Calculated properties

| Compound | Space group | Functional | Remark | Mixing energy relative to PbSnSe2 and PbSnS2 in the R3m structure [meV/atom] |
|---|---|---|---|---|
| Pb3Sn3Se2S4 | P1, no. 1 | PBE0 | doubtful: it includes the strain energy of another functional's geometry | 3.602 |